KYSn<sub>2</sub>O<sub>6</sub> in Fm-3m; MACE-MPA-0 (machine-learned potential); bulk modulus B<sub>0</sub> 150 GPa
YSeH in P-6m2, +2.4% uniaxial strain along [11-20]; PET-OMAD-S+D3(BJ) (machine-learned potential) (remark: without LO-TO splitting); highest optical phonon frequency at Γ 1149 cm^-1